Calculations on an interstitial N atom complexed with an interstitial O atom in silicon-I (charge 0, spin 1/2, about Cs symmetry, nucleus: N with 3 Si at 1.72 to 1.75 Å, part of the defect, 1.72 Å from the atom with the most spin) with HSE06 hybrid DFT (remark: this charge is never the stable one) yield a smallest-magnitude principal value of the ¹⁴N hyperfine tensor of 6.16 MHz, a nitrogen-14 hyperfine interaction tensor eigenvalue with the middle absolute value of 6.40 MHz, a largest-magnitude principal value of the ¹⁴N hyperfine tensor of 8.85 MHz and a core-polarization contribution to the ¹⁴N isotropic hyperfine coupling constant of -0.37 MHz.
Calculations on the reaction Ru(dmpd)2 → Ru(dmpd)* + dmpd* (Ru(dmpd)2 = bis(2,4-dimethylpentadienyl)ruthenium) on a-HfO₂ with a surface OH coverage of 6.7 per nm² (1.19 nm² cell, gas at 10 Pa) with transition-state theory on ωB97M-V//r²SCAN+rVV10 (remark: r2SCAN+rVV10 missed its lab check on sticking probabilities; a lower path may exist; crowded by its periodic images; one patch of a glass that a learned potential made; other bonds change too; the saddle may be that of another motion; with estimated vibrations) yield a log10 k_fwd (k_fwd in s⁻¹, adsorbed reactant) at 250 °C of -17.1.
Calculations on amorphous WSi₂ with one W atom replaced by Ta (mean over sites) with r2SCAN meta-GGA (remark: not checked against measurements; a learned potential made the glass; sites were chosen for an easy hop of the host's atom) yield a solute–vacancy binding energy for an adjacent W vacancy (positive = attraction) of -0.11 eV, a hopping barrier to a neighbouring vacant W site of 1.84 eV and a vacancy-hop activation energy relative to W self-diffusion (migration barrier difference minus binding energy) of -0.40 eV.
Calculations on the band of the bend of OH bonded to Si (mixed with the rock of CH3 bonded to Si; Si-O stretch of OH bonded to Si; 2 modes per cell) on α-cristobalite SiO₂(101) with a trimethylsiloxy grafting density of 2.4 nm⁻² and 2.4 OH groups per nm² (1.6 nm² cell) with DFT (PBEsol) (remark: not checked against measurements; one of several forms of this termination; less sure, as it couples to atoms that were held) yield an out-of-plane IR intensity per cell of 25 km/mol.